hafnium dioxide (HfO2) (Pca21), O vacancy neighboring Al incorporated on the Hf sublattice, charge +2, spin 1/2, on the O site with 4 Hf at a mean 2.18 Å, about C1 symmetry, nucleus: Hf with 7 O at 2.01 to 2.32 Å, 2.32 Å from the atom with the most spin by r2SCAN on HSE06 geometries (remark: the electron may be partly the host's own; the isotropic part lacks core polarization) -> isotropic hyperfine coupling constant of ¹⁷⁷Hf -6.81 MHz, dipolar ¹⁷⁷Hf hyperfine coupling constant T (A∥ = a_iso + 2T) 0.31 MHz